Computed values

With HSE06 on r2SCAN geometries, we obtain for a Zn atom (bonded to 4 O at 1.92 to 2.09 Å) in InGaZnO$_4$ quenched into the amorphous state at 3 K ps⁻¹ (defect-free quenched configuration #2) (remark: such values missed their lab check; a learned potential made the glass) a C_Q (e²qQ/h) of ⁶⁷Zn of 23.6 MHz.